DFT results

Calculations on the reaction Zr* + 4 F* + 2 NH3(g) → Zr vacancy + ZrF4(NH3)2(g) at a top Zr atom (originally bonded to 6 F; already out on the surface, 6.4 Å from its lattice site) on fluorinated m-ZrO₂(1̄11), F areal density 18.0 × 10¹⁴ cm⁻² (rebuilt surface, 1.33 nm² simulation cell) with r²SCAN+rVV10 (remark: not checked against measurements; the last uptake includes an O atom's return to its site; the surface has many rebuilt forms, and lower ones may exist; the surface is metastable, as it has a lower form) yield an overall reaction energy per atom removed of 0.61 eV.